DFT results

Compound & Case & Theory & Remark & C_Q (e²qQ/h) of ⁷¹Ga [MHz] \\
\hline
a-InGaZnO4 cooled at a rate of 3 × 10¹² K/s & Ga atom (bonded to 5 O at 1.90 to 2.02 Å), defect-free, quenched sample 3 & HSE06 on r²SCAN geometries & such values missed their lab check; a learned potential made the glass & -17.0 \\